Calculated properties

DFT-LDA gives a sheet of FeCoO4 (ε_biax = +4% in plane) an average nearest-neighbor distance of 1.857 angstrom, a distance between the outermost atomic planes of 1.744 angstrom, a shortest O–X distance (X in the first shell) of 1.848 angstrom and a maximum first-shell bond length around oxygen of 1.872 angstrom.
GGA-PBE predicts that vacancy-ordered double perovskite rubidium hexabromostannate (space group Fm-3m, #225) (+1% (110) biaxial strain, out-of-plane dimension fixed) has an average nearest-neighbor distance of 2.928 angstrom, a shortest Br–X distance (X in the first shell) of 2.653 angstrom and a maximum first-shell bond length around bromine of 2.655 angstrom.
GGA-PBE predicts that Ca2HfSnO6 (space group I4/m) (on the lattice of Sr2HfSnO6) has an average nearest-neighbor distance of 2.184 angstrom and an average nearest-neighbor distance at the 8-coordinate Ca site of 2.719 angstrom.
GGA-PBEsol predicts that RbOs2C6 (space group Fd-3m, #227) (constrained to the RbOs2O6 lattice) has an average nearest-neighbor distance of 2.041 angstrom and an average nearest-neighbor distance at the 2-coordinate C site of 1.898 angstrom.
r²SCAN gives tantala (space group Pmm2, #25) (applied [001]–[100] shear of +0.75%) an average nearest-neighbor distance of 1.935 angstrom, a shortest O–X distance (X in the first shell) of 1.920 angstrom and a maximum first-shell bond length around oxygen of 2.144 angstrom.
DFT-LDA gives potassium hexabromoselenate (space group Fm-3m, #225) (+2% uniaxial deformation along [110], cell otherwise fixed) an average nearest-neighbor distance of 2.777 angstrom, a shortest Se–X distance (X in the first shell) of 2.549 angstrom and a maximum first-shell bond length around selenium of 2.552 angstrom.
PBE+D3(BJ) gives SbBN2 (space group R3) (on the lattice of AlBN2) an average nearest-neighbor distance of 1.588 angstrom and an average nearest-neighbor distance at the 3-coordinate Sb site of 2.005 angstrom.
GGA-PBE predicts that a sheet of HfSeTe (ε_biax = +4.8% in plane) has an average nearest-neighbor distance of 2.794 angstrom, a distance between the outermost atomic planes of 3.165 angstrom, a shortest Se–X distance (X in the first shell) of 2.721 angstrom and a maximum first-shell bond length around selenium of 2.721 angstrom.
GGA-PBEsol gives a sheet of WMoS4 an average nearest-neighbor distance of 2.402 angstrom, a distance between the outermost atomic planes of 3.465 angstrom, a unit cell dimension a of 3.143 angstrom, a lattice parameter b of 5.655 angstrom and an average nearest-neighbor distance at the 3-coordinate S site of 2.427 angstrom.
GGA-PBE predicts that CaMnO2 (space group R-3m, #166) (constrained to the EuMnO2 lattice) has an average nearest-neighbor distance of 2.366 angstrom and an average nearest-neighbor distance at the 6-coordinate Ca site of 2.429 angstrom.
GGA-PBE gives Zr3PtS8 (space group R-3m, #166) (-3% (11-20) biaxial strain, out-of-plane dimension fixed) an average nearest-neighbor distance of 2.484 angstrom, a shortest Zr–X distance (X in the first shell) of 2.537 angstrom and a maximum first-shell bond length around zirconium of 2.572 angstrom.
GGA-PBE gives CrTiHfN3 (space group P3m1, #156) (+2% (0001) biaxial strain, out-of-plane dimension fixed) an average nearest-neighbor distance of 2.165 angstrom, a shortest Ti–X distance (X in the first shell) of 2.172 angstrom and a maximum first-shell bond length around titanium of 2.220 angstrom.